diamond cubic Si, defect pair of a F interstitial defect and a vacancy (F(i)–V(Si)), charge 0, spin 1/2, about Cs symmetry, nucleus: Si with 3 Si at 2.35 to 2.48 Å, 3.84 Å from the atom with the most spin, mean of 2 alike by r2SCAN on HSE06 geometries (remark: the isotropic part lacks core polarization) -> isotropic part of the ²⁹Si hyperfine tensor -35.6 MHz, anisotropic part b of the silicon-29 hyperfine interaction (where A∥ = a + 2b) -1.53 MHz